According to PET-OMat-S (machine-learned potential), Sm6Zn2CuAl3 (Cmmm, no. 65) has a ΔE_f of -0.3 eV atom⁻¹.